According to rev-vdW-DF2 with spin-orbit coupling, antiparallel bilayer SnSe2 with AbC AcB stacking (sites lettered from the bottom, anions in capitals, doped by two symmetric gates, carriers at 300 K, atoms held fixed, steps are vacuum above minus below, each extrapolated to the plane midway between the outermost atoms) (remark: the same calculation in r2SCAN+rVV10 missed its lab check) has a potential step at a hole density of 3×10¹³ cm⁻² of 14.3 mV, a potential step at a hole density of 1×10¹³ cm⁻² of 24.0 mV, a potential step at a hole density of 0.3×10¹³ cm⁻² of 29.9 mV, an electrostatic potential step without doping of 33.1 mV, an electrostatic potential step at n_e = 0.3×10¹³ cm⁻² of 28.2 mV and an electrostatic potential step at n_e = 1×10¹³ cm⁻² of 17.6 mV. At the rev-vdW-DF2 level, an Ab Bc-stacked BN bilayer at 0° twist (sites lettered from the bottom, anions in capitals, doped by two symmetric gates, carriers at 300 K, atoms held fixed, steps are vacuum above minus below, each extrapolated to the plane midway between the outermost atoms) (remark: the same calculation in r2SCAN+rVV10 missed its lab check) shows a potential step at a hole density of 3×10¹³ cm⁻² of 25.7 mV, a potential step at a hole density of 1×10¹³ cm⁻² of 68.3 mV, a potential step at a hole density of 0.3×10¹³ cm⁻² of 108.9 mV and an electrostatic potential step without doping of 133.4 mV. At the rev-vdW-DF2 with spin-orbit coupling level, the AbA-CaC-AbA polytype of 3-layer MoS2 (sites lettered from the bottom, anions in capitals, doped by two symmetric gates, carriers at 300 K, atoms held fixed, steps are vacuum above minus below, each extrapolated to the plane midway between the outermost atoms) (remark: the same calculation in r2SCAN+rVV10 missed its lab check) shows a potential step at a hole density of 3×10¹³ cm⁻² of 0.0 mV, a potential step at a hole density of 1×10¹³ cm⁻² of 0.0 mV, a potential step at a hole density of 0.3×10¹³ cm⁻² of 0.0 mV, an electrostatic potential step without doping of 0.0 mV, an electrostatic potential step at n_e = 0.3×10¹³ cm⁻² of 0.0 mV and an electrostatic potential step at n_e = 1×10¹³ cm⁻² of 0.0 mV.